First-principles data

GaAs(110) with one OH on each top Ga and one H on each top As, recoil ejection of AsH from the surface, 8.669 eV center-of-mass recoil of AsH along the outward normal, with its As atom 2.08 Å below the highest atom and 3 As-Ga bonds to the substrate, cell area 1.35 nm², T = 0 K, one trajectory | r2SCAN molecular dynamics | strongest force attracting the AsH species back towards the surface 3.41 eV/Å | height gain of the AsH at peak restoring force 1.23 Å | ejection angle from the surface normal as the AsH clears the surface 24 deg | parallel kinetic energy E∥ of AsH on clearing the surface 0.20 eV | rovibrational kinetic energy of AsH as it clears the surface 0.22 eV | substrate kinetic energy as AsH escapes from the surface 1.26 eV